First-principles data

## KAg3HfSe4 (space group P-43m)
PBEsol+SOC results
C44: 0.60 GPa
polycrystalline Poisson's ratio ν (Hill average): 0.453

## In2Al2AsP3 (space group P-4m2)
PET-OMAD-S (machine-learned potential) results
C44: 44.71 GPa
polycrystalline Poisson's ratio ν (Hill average): 0.290
Vickers hardness (empirical model): 5.160 GPa
vL (polycrystal): 5.373 km/s
polycrystalline transverse sound velocity: 2.923 km/s
Debye temperature from elastic constants: 339.3 K

## Zr₄PdPt (space group P4/mmm)
PET-OMat-S (machine-learned potential) results
C44: 55.58 GPa
polycrystalline Poisson's ratio ν (Hill average): 0.341
vL (polycrystal): 4.492 km/s
polycrystalline transverse sound velocity: 2.209 km/s
Debye temperature from elastic constants: 271.6 K

## half-Heusler TiRhSb
vdW-DF results
C44: 50.19 GPa
polycrystalline Poisson's ratio ν (Hill average): 0.334
vL (polycrystal): 5.060 km/s
polycrystalline transverse sound velocity: 2.527 km/s
Debye temperature from elastic constants: 309.3 K

## Ba₂ZrGeO₆ (space group P4/mmm)
MACE-MPA-0 (machine-learned potential) results
C44: 95.19 GPa
polycrystalline Poisson's ratio ν (Hill average): 0.239
vL (polycrystal): 6.495 km/s
polycrystalline transverse sound velocity: 3.803 km/s
Debye temperature from elastic constants: 520.0 K

## MgAuIn (space group F-43m)
HISS results
C44: 22.45 GPa
polycrystalline Poisson's ratio ν (Hill average): 0.362
vL (polycrystal): 3.478 km/s
polycrystalline transverse sound velocity: 1.616 km/s
Debye temperature from elastic constants: 192.0 K

## Al₄PAs₂Sb (space group P-42m)
GFN1-xTB (tight binding) results
C44: 35.77 GPa
polycrystalline Poisson's ratio ν (Hill average): 0.339
Vickers hardness (empirical model): 3.830 GPa
vL (polycrystal): 5.226 km/s
polycrystalline transverse sound velocity: 2.581 km/s
Debye temperature from elastic constants: 306.1 K

## YPd2CuGa2 (space group P-3m1)
PET-OMat-S (machine-learned potential) results
C44: 13.06 GPa
polycrystalline Poisson's ratio ν (Hill average): 0.433
vL (polycrystal): 3.833 km/s
polycrystalline transverse sound velocity: 1.319 km/s
Debye temperature from elastic constants: 172.1 K

## chalcopyrite AgGaS₂ (space group I-42d)
PET-OMAD-S (machine-learned potential) results
C44: 23.45 GPa
polycrystalline Poisson's ratio ν (Hill average): 0.365
vL (polycrystal): 4.465 km/s
polycrystalline transverse sound velocity: 2.056 km/s
Debye temperature from elastic constants: 250.1 K
experiment: C44 24.1 GPa (chalcopyrite, Brillouin scattering), Poisson's ratio 0.37, Debye temperature 255 K (T → 0 K)

## Hg₂Zn₃STe₄ (space group R3m)
Stillinger-Weber (force field) results
C44: 18.28 GPa
polycrystalline Poisson's ratio ν (Hill average): 0.350
vL (polycrystal): 3.351 km/s
polycrystalline transverse sound velocity: 1.609 km/s
Debye temperature from elastic constants: 176.8 K

## TaMnRh2 (space group P4/mmm)
MACE-MPA-0 (machine-learned potential) results
C44: 118.7 GPa
polycrystalline Poisson's ratio ν (Hill average): 0.302
vL (polycrystal): 5.283 km/s
polycrystalline transverse sound velocity: 2.811 km/s
Debye temperature from elastic constants: 381.3 K

## MnFeO₃ (space group R3)
r2SCAN results
C44: 72.66 GPa
max. atomic spin moment ms: 3.923 μ_B
polycrystalline Poisson's ratio ν (Hill average): 0.328
vL (polycrystal): 7.521 km/s
polycrystalline transverse sound velocity: 3.806 km/s
Debye temperature from elastic constants: 588.9 K

## Al₄NP₂As (space group P-4m2)
PET-OMat-S (machine-learned potential) results
C44: 62.25 GPa
polycrystalline Poisson's ratio ν (Hill average): 0.271
Vickers hardness (empirical model): 7.464 GPa
vL (polycrystal): 7.309 km/s
polycrystalline transverse sound velocity: 4.096 km/s
Debye temperature from elastic constants: 515.7 K

## Mg₃HgS₂Se₂ (space group R3m)
SevenNet-0 (machine-learned potential) results
C44: 13.03 GPa
polycrystalline Poisson's ratio ν (Hill average): 0.357
vL (polycrystal): 4.152 km/s
polycrystalline transverse sound velocity: 1.959 km/s
Debye temperature from elastic constants: 221.5 K

## SbGeSi₆ (space group R3)
PET-OMat-S (machine-learned potential) results
C44: 38.65 GPa
polycrystalline Poisson's ratio ν (Hill average): 0.283
vL (polycrystal): 5.375 km/s
polycrystalline transverse sound velocity: 2.958 km/s
Debye temperature from elastic constants: 358.9 K

## WRhCu2 (space group P4/mmm)
PET-MAD-S 1.6 (machine-learned potential) results
C44: 68.25 GPa
polycrystalline Poisson's ratio ν (Hill average): 0.435
vL (polycrystal): 4.234 km/s
polycrystalline transverse sound velocity: 1.433 km/s
Debye temperature from elastic constants: 204.2 K